reaction Zr(SiH$_3$)Cl$_3$(g) + e⁻ → Zr(SiH$_3$)Cl$_2$⁻(g) + Cl(g) by ωB97M-V//ωB97X-D3(BJ) (remark: not checked against measurements) → thermochemical threshold energy at 0 K 3.30 eV
gas-phase reaction Mo(OEt)6 → Mo(OH)(OEt)5 + C2H4 by PBE0-D3(BJ) (remark: not checked against measurements) → reaction enthalpy at 298 K 85.1 kJ/mol, reaction entropy at 298 K and 1 bar 180 J/(mol K)
the reaction CH3C(O)CHCCHCH* + O* → CH3C(O)CHCCHC* + OH* on Ir(111) by rev-vdW-DF2 (remark: not checked against measurements) → reaction energy (each species adsorbed separately) 0.30 eV
La-Ru-Pb compound La$_5$RuPb$_3$ [P6$_3$/mcm], after r2SCAN structural relaxation by r2SCAN + SOC + Boltzmann transport with a constant mean free path (remark: the same calculation in r2SCAN missed its lab check; the mean Hall coefficient's sign depends on the scattering that is assumed; so anisotropic that a polycrystal's value can lie far from the mean) → ordinary weak-field Hall coefficient at 295 K (negative if electron-like) (field along a) -1.32 ×10⁻¹⁰ m³/C, ordinary weak-field Hall coefficient at 295 K (negative if electron-like) (field along c) -14.3 ×10⁻¹⁰ m³/C, ordinary weak-field Hall coefficient at 295 K (negative if electron-like) (averaged over directions) -5.66 ×10⁻¹⁰ m³/C
N at the coincidence interface of Mo(110) with Ta-terminated WC-type TaN(0001), one solute atom per 1.05 nm², matched at 15:14 surface cells, rotated by 0.4°, TaN strained by 1.4% and -0.7% by RPBE (remark: not checked against measurements; an idealized interface, with no sites tried inside the TaN) → segregation energy from an interstitial site in bulk Mo (negative if bound) (most stable site) -2.15 eV
H–Si(100)(2×1) with one Si–H bond per dimer atom, reacted EtCOOH (inserted into a surface Si-Si bond), adsorbate coverage of 0.85 per nm² by r2SCAN on r2SCAN+rVV10 geometries (remark: other products may be lower) → shift of the vacuum level by the adsorbate (relative to the adsorbate-free surface) -0.47 eV
elementary step cyclo[C(CH$_2$CH$_3$)(SiH$_3$)CHCHCHCH]* → C5H4Et* + SiH$_3$* on δ-Ni$_2$Si(100) (Ni termination, cell axes b < a < c) by harmonic transition-state theory on RPBE//rev-vdW-DF2 (remark: it probably has a faster way to split) → log10 of the forward rate constant in s⁻¹ (200 °C) 1.4, log10 of the forward rate constant in s⁻¹ (300 °C) 3.7, log10 of the forward rate constant in s⁻¹ (400 °C) 5.3, log10 of the backward rate constant in s⁻¹ (300 °C, per site at unit coverages) -2.3, log10 of the reaction probability per collision from the gas (300 °C) -3.6
Ge at the Cu/TiN coincidence phase boundary with (111) planes facing each other and N-terminated TiN, substituting at the most open Cu lattice site, areal density one solute per 0.66 nm², 4:3 cell matching, rotation angle 30°, TiN in-plane strains of -2.4% and -2.4% by r2SCAN (remark: not checked against measurements; an idealized interface, with no sites tried inside the TiN) → segregation energy from a substitutional site in bulk Cu (negative if bound) 0.11 eV